DFT results

formula & system & theory & remark & combined adsorption energy of the two reactant molecules before reaction (negative = exothermic) [eV] & overall reaction energy, separated reactants to separated products [eV] & lowest reaction energy found among the sites, separated reactants to separated products [eV] & reaction energy from the separated reactants to the adsorbed products, before desorption [eV] \\
\hline
α-cristobalite SiO$_2$(101) surface with 2.4 trimethylsiloxy groups/nm² and 2.4 OH/nm² & etch step (*O)Si(CH3)3 + HF(g) + HF(g) → (*O)SiF(CH3)2 + CH4(g) + HF(g) (HF replacing CH3, with a second HF as the proton's relay), in-plane supercell area: 1.63 nm2 & HSE06-D3(BJ)//r2SCAN+rVV10 & not checked against measurements & -1.29 & -1.63 & -1.88 & -2.08 \\